Computed values

1. Ce$_3$Th$_4$O$_{14}$ (C2/m): DFT-r2SCAN magnetization M 0.00 Bohr magnetons per atom